| Crystal | System | Method | Remark | Result |
|---|---|---|---|---|
| bcc Mo Σ5 (210)[001] symmetrical tilt grain boundary with Sn impurity | one solute per 0.89 nm² of boundary area | r2SCAN meta-GGA | only its sign was checked against measurements | Rice-Wang change in the work of separation per solute atom (negative if embrittling) (solute at its most stable site on either fracture surface) -2.04 eV; change in the work of separation per area (solute at its most stable site on either fracture surface) -0.37 J/m² |
| Ga-Zn-O in the amorphous phase (Ga:Zn at. ratio 1:1) | Ga atom (neighbours O at 1.83, 1.85 and 1.92 Å; nearest metal Zn at 2.64 Å; 2.44 Å from the defect) with the most spin in its sphere at an O vacancy holding one H (charge 0; as H on metal; the missing O was bonded to 2 Ga and 2 Zn; nearest metals Zn at 1.9 Å, Zn at 2.0 Å, Ga at 2.4 Å, Ga at 2.4 Å and Zn at 3.1 Å) | r2SCAN meta-GGA | a learned potential made the glass; this form is never the stable one in HSE06 | net s spin on the atom (in its PAW sphere) 0.097 electrons; net p spin on the atom (in its PAW sphere) 0.095 electrons; net d spin on the atom (in its PAW sphere) 0.010 electrons |
| gas-phase dissociative ionization e⁻ + GeMeI → GeMe⁺ + I + 2 e⁻ | - | CCSD(T)//ωB97X-D3(BJ) | not checked against measurements | thermochemical threshold energy at 0 K 9.83 eV |
| gaseous Sb(SiMe3)2 | name: bis(trimethylsilyl)antimony | r²SCAN-D4//ωB97X-D3(BJ) | not checked against measurements; a ground state's spin is unsure | adiabatic ionization energy 7.15 eV |
| bare alpha-Al2O3 (0001) | C atom (in C2H3O2; bonded to 2 O and C) of reacted acetic acid (split into C2H3O2 (on Al) and H (on O)), adsorption density 0.73 nm⁻² | HSE06 ΔSCF on r²SCAN+rVV10 geometries | other products may be lower; less sure, as electrons probably drifted into a level that the hole pulls down | core-level C 1s binding energy (from the vacuum level of the adsorbate-free surface, calibrated to one measured line) 294.28 eV |
| InP (indium phosphide) | Nb substitutional on In, defect conc. 1E20/cm³, zero charge, 2 unpaired e⁻ | PBEsol (partly with r²SCAN force constants) + T-matrix and Boltzmann transport | the same calculation in r2SCAN missed its lab check; leaves out scattering by the defect's spin or reorientation; from a small supercell, whose images affect the defect strongly | mean phonon-defect scattering rate from the mass change alone (0.5 THz) 0.0022 ns⁻¹; mean phonon-defect scattering rate from the mass change alone (1 THz) 0.051 ns⁻¹; mean phonon-defect scattering rate from the mass change alone (1.5 THz) 0.64 ns⁻¹; mean phonon-defect scattering rate from the mass change alone (2 THz) 4.5 ns⁻¹; mean phonon-defect scattering rate from the mass change alone (3 THz) 1.2 ns⁻¹ |
| amorphous In-Ga-Zn-O (In:Ga:Zn = 4:2:3) | O atom (bonded to 3 In and 1 Zn at 1.98 to 2.38 Å), pristine structure from quench run 4 | HSE06 on r²SCAN geometries | such values missed their lab check; a learned potential made the glass | quadrupole coupling C_Q of ¹⁷O 2.79 MHz |
| InN (indium nitride) | Ge substitutional on In, q = +1, defect density 1×10²⁰ cm⁻³, without phonon-carrier scattering, orientational average | HSE06 (partly with r²SCAN force constants) + T-matrix and Boltzmann transport | the same calculation in r2SCAN missed its lab check on dopants that give free carriers; the defect's scattering is probably a little low | reduction of the lattice thermal conductivity at 300 K 42 %; added thermal resistivity at 300 K 5.5 m K/kW |
| TiO2:Zn,F (α-PbO2 structure, 1 Zn_Ti and 2 F_O per cell of 8 f.u.) | energetically preferred among sampled configurations, mechanically free, P1 structure | HSE06 on r²SCAN+rVV10 geometries | not checked against measurements; the α-PbO2-type cell's phonons weren't tested | calculated band gap 4.32 eV |
| pristine RuAl(110) | N atom (bonded to 2 C and Zr, and to Ru of the surface; one of 2 alike) of intact adsorbed ZrCp(NMe2)3, adsorption density 1.00 nm⁻² | RPBE ΔSCF on r²SCAN+rVV10 geometries | not checked against measurements | core-level N 1s binding-energy shift (relative to N bonded to 2 C and Zr in gaseous ZrCp(NMe2)3, after adding the adsorbate-free surface's work function) 0.45 eV |
| SiMe3(NEt2) adsorbed on amorphous SiO2 with 4.1 OH per nm² | molecular adsorbate, areal density 0.69 nm⁻² | ωB97M-V//r²SCAN+rVV10 | the same calculation in r2SCAN+rVV10 missed its lab check; one small patch, and a learned potential made the glass; the surface is metastable, as it has a lower form; at best metastable, as a reacted form is lower in r2SCAN+rVV10 | adsorption energy (negative if bound) -1.02 eV |
| clean Si(001)-(2×1) apart from the reaction site | reaction GeH2C4H9* → GeH2* + H* + CH2C(CH3)2(g) (β-hydride elimination; the group's β H atom goes to a surface Si atom that is three or more bonds from its site) at the two atoms of one dimer (Si-GeH2C4H9 and Si-H), A = 2.36 nm² per surface cell | HSE06-D3(BJ)//r²SCAN+rVV10 | not checked against measurements | reaction energy (to the separated products) 2.19 eV |